Crystal & Symmetry & Theory & Theoretical smallest direct gap [eV] \\
\hline
AlGeTe & R$\bar{3}$m & HSE06 & 1.26 \\